Calculated properties

DFT-r2SCAN predicts that Ti₄In₃ (space group P6₃/m) has a formation energy of -0.15 eV/atom.
DFT-HSE06 predicts that Y₉In₃N₂ (space group P-3m1) has a density of states within about 0.4 eV of the Fermi level of 0.627 states/eV per atom.
DFT-r2SCAN gives TiCoNiCu (space group P4mm) a computed band gap of 0.00 eV.
DD-RSH-CAM gives tellurium replacing bromine (Te_Br) in Cs₂LiIrBr₆ (space group P-3m1) (1 out of 18) (remark: doubtful) a computed widest gap near the Fermi level of 2.618 eV.
PBEsol+D3(BJ) predicts that BeZn₃SeTe₃ (space group Cm) has a mean electron effective mass of 0.13 m_e.
MACE-MPA-0+D3(BJ) (machine-learned potential) predicts that palladium replacing gallium (Pd_Ga) in α-gallium oxide (1 out of 16) (remark: doubtful) has a substitution energy of 4.64 eV.
DFT-r2SCAN gives Sc₂C₃N₆ (space group C2/m) a lattice constant a of 13.62 Å, a lattice constant b of 3.507 Å and a lattice constant c of 5.061 Å.
DFT-HSE06 gives Mg2Cd3ZnSe6 (space group Cm) a computed widest gap near the Fermi level of 2.226 eV and a computed gap between filled and empty levels of 2.226 eV.
DFT-HSE06 predicts that the (100) surface of Au2Ag (space group Cmcm) (4.1 Å film) (remark: doubtful: it includes the strain energy of another functional's geometry) has a surface energy of 0.95 J/m2.
DFT-r2SCAN gives a 2D slab of CoSb₂O₃Br₂ (remark: not the ground state) an electron affinity of 3.95 eV.
HSEsol predicts that a (100)-oriented americium oxychloride surface (space group P4/nmm) (slab thickness = 7.9 Å) has a net magnetic moment of 2.00 μB/atom.
rev-vdW-DF2 predicts that Hf₂TaNi (space group P4/mmm) has a computed band gap of 0.00 eV.
DFT-r2SCAN predicts that a neutral nitrogen vacancy (Vac_N) in TiVN (space group P3m1) (cell size N_atoms = 27) has a density of states within about 0.4 eV of the Fermi level of 0.565 states/eV per atom.
DFT-r2SCAN predicts that the (11-20) surface of Nb2CSb (space group R-3m) (6.5 Å film) has a surface energy of 1.90 J/m2.
DFT-r2SCAN gives Ta₅W (space group Cmmm) a density of states within about 0.4 eV of the Fermi level of 1.061 states/eV per atom.
DFT-HSE06 gives a (110)-oriented Ni₃CuAl₂ surface (space group P4/mmm) (slab thickness = 4.1 Å) (remark: doubtful: it includes the strain energy of another functional's geometry) a surface energy of 1.70 J/m2.